| Crystal | Space group | System | Functional | Remark | Result |
|---|---|---|---|---|---|
| trigonal Ni-Al compound Ni₂Al₃ | P3̄m1 | vacancy-mediated Al self-diffusion, self-diffusion, element-rich limits from the pure elements or the onset of spontaneous vacancy formation, other compounds neglected | optB86b-vdW on r²SCAN geometries | the same calculation in r2SCAN missed its lab check; diffusion in real samples may be far faster | Ni-rich activation energy for diffusion via equilibrium vacancies 2.49 eV; Al-rich activation energy for diffusion via equilibrium vacancies 3.52 eV |
| 3C-silicon carbide | - | point defect Pᵢ, 1E20 defects/cc, defect charge +1, free-carrier scattering off | PBEsol (partly with r²SCAN force constants) + T-matrix and Boltzmann transport | the same calculation in r2SCAN missed its lab check on dopants that give free carriers; the defect's scattering is probably a little low; may not be converged in the phonon mesh; from a small supercell, whose images affect the defect strongly | reduction in lattice thermal conductivity at 300 K 64 %; additional thermal resistivity at 300 K 3.7 m K/kW |
| amorphous gallium-zinc oxide (1:2 Ga:Zn) | - | O atom (bonded to 3 Ga; 3.81 Å from the defect) at an O vacancy (charge 0; the missing O was bonded to 2 Ga and 1 Zn; nearest metals Zn at 1.5 Å, Ga at 1.9 Å, Ga at 2.4 Å, Ga at 2.9 Å and Zn at 3.2 Å) | r2SCAN meta-GGA | such values missed their lab check; a learned potential made the glass; includes a lasting rearrangement of the glass | C_Q(¹⁷O) 4.50 MHz; η (EFG) 0.37 |
| α-quartz SiO2 | P3221 | C on Si's site next to Zr on Si's site, charge +1, spin 1/2, about C1 symmetry, nucleus: Si with 4 O at 1.60 to 1.68 Å, 1.68 Å from the atom with the most spin | DD-PBE0 on HSE06 geometries | the isotropic part lacks core polarization | isotropic ²⁹Si hyperfine parameter A_iso 39.6 MHz; ²⁹Si dipolar hyperfine coupling T (A∥ = a_iso + 2T) -0.80 MHz |
| amorphous InGaZnO₄ with a low mass density of 5.53 g cm⁻³ | - | O atom (neighbours Ga at 1.85 Å (which has 4 O), Ga at 1.87 Å (4 O), In at 2.21 Å (5 O); 2.94 Å from the defect) at an O vacancy (charge 0; the missing O was bonded to 2 In and 1 Ga; nearest metals Ga at 1.8 Å, In at 1.8 Å, In at 2.7 Å, Ga at 2.9 Å and Zn at 3.3 Å), 1 eV broadening, energies calibrated against the measured ZnO peak | r²SCAN with half a core hole | such values missed their lab check; a learned potential made the glass | O K-edge onset energy (σ = 0.25 Mb) 532.21 eV; O K-edge absorption centroid position in the 528–548 eV window 539.17 eV; photon energy of the 1st of 4 absorption maxima at the oxygen K edge 534.9 eV; O K-edge XAS peak position (peak 2 of 4) 538.9 eV; photon energy at the 3rd of 4 O K-edge absorption maxima 542.0 eV; E_peak (O K-edge XAS, peak 4 of 4) 545.3 eV |
| SiMe3Cl adsorbed on Cu(100), with half a layer of Cl in fourfold hollows (c(2×2)) | - | coverage 0.99 per nm², intact | vdW-DF2 | not checked against measurements | adsorption energy E_ads (negative = exothermic) -0.37 eV |
| amorphous gallium-zinc oxide (5:1 Ga:Zn) | - | O atom (of a hydroxyl; neighbours Zn at 1.98 Å (which has 5 O), Ga at 2.11 Å (5 O), Ga at 2.18 Å (5 O); H at 0.969 Å; 0.97 Å from the defect) at interstitial H (charge +1; as a hydroxyl; nearest metals Ga at 2.4 Å, Zn at 2.4 Å, Ga at 2.6 Å, Ga at 3.1 Å and Ga at 3.2 Å), 1 eV broadening, energies calibrated against the measured ZnO peak | r²SCAN with a full core hole | not checked against measurements; a learned potential made the glass | X-ray absorption cross-section σ at O K-edge peak 1 of 2 1.64 Mb; O K-edge absorption cross section at the 2nd of 2 peaks 0.86 Mb |
| amorphous gallium-zinc oxide (1:1 Ga:Zn) | - | O atom (bonded to 3 Zn; 3.08 Å from the defect) at an O vacancy holding one H (charge +1; as H on metal; the missing O was bonded to 2 Ga and 1 Zn; nearest metals Ga at 1.8 Å, Zn at 2.0 Å, Ga at 2.8 Å, Ga at 3.5 Å and Ga at 3.6 Å) | r2SCAN meta-GGA | not checked against measurements; a learned potential made the glass; without the cell's charged background, about 0.2 eV higher per unit of positive charge; with the core hole its sign may differ | O 1s XPS binding energy shift (initial-state approximation) referenced to the mean of all O sites in the defect-free film -0.48 eV; O 1s BE shift (initial state only, same atom, defective minus pristine) 0.03 eV |